- a-B<sub>54</sub>N<sub>46</sub> (mass density 2.716 g cm⁻³): DFT-r2SCAN (remark: a learned potential made the glass) ε<sub>s</sub> 9.027
- a-SiO<sub>2</sub>-MgO-P<sub>2</sub>O<sub>5</sub> (molar ratio 76.3:20.6:3.1): r2SCAN with HSE06's shift (remark: a learned potential made the glass) theoretical band gap energy by the Tauc method 6.702 eV, index of refraction (n) for 633 nm light 1.499
- amorphous Si58Y42 oxynitride with 9% N: DFT-HSE06 (remark: a learned potential made the glass) theoretical gap with tail states 4.933 eV
- a-Ge<sub>30</sub>S<sub>28</sub>Te<sub>26</sub>Se<sub>16</sub>: DFT-r2SCAN (remark: a learned potential made the glass) ε<sub>s</sub> 10.872
- a-Al<sub>2</sub>O<sub>3</sub>-Ta<sub>2</sub>O<sub>5</sub>-SiO<sub>2</sub> (molar ratio 38.1:31.4:30.5): DFT-r2SCAN (remark: a learned potential made the glass) formation energy per atom -3.005 eV atom⁻¹
- a-Si<sub>0.83</sub>Mg<sub>0.17</sub>O<sub>0.45</sub>N<sub>0.92</sub>: r2SCAN+rVV10 (remark: a learned potential made the glass; this method failed its lab check; its conductivities tend to be low) Allen–Feldman thermal conductivity κ<sub>AF</sub> at T = 100 K 0.475 W/mK, Allen–Feldman thermal conductivity κ<sub>AF</sub> at T = 150 K 0.749 W/mK, Allen–Feldman thermal conductivity κ<sub>AF</sub> at T = 200 K 0.956 W/mK, Allen–Feldman thermal conductivity κ<sub>AF</sub> at T = 250 K 1.11 W/mK, Allen–Feldman thermal conductivity κ<sub>AF</sub> at T = 400 K 1.38 W/mK, Allen–Feldman thermal conductivity κ<sub>AF</sub> at T = 500 K 1.48 W/mK
- a-Al<sub>2</sub>O<sub>3</sub>-B<sub>2</sub>O<sub>3</sub>-ZrO<sub>2</sub> (molar ratio 39.7:32.8:27.6): r2SCAN+rVV10 (remark: a learned potential made the glass) volumetric mass density 3.285 g/cm³, Young's modulus 117.757 GPa, average cation coordination number 4.417, average bond distance 1.783 Å, formation energy per atom -3.033 eV atom⁻¹
- a-Ta<sub>2</sub>O<sub>5</sub>-BaO (molar ratio 77:23): r2SCAN with HSE06's shift (remark: a learned potential made the glass) theoretical band gap energy by the Tauc method 4.602 eV, index of refraction (n) for 633 nm light 2.084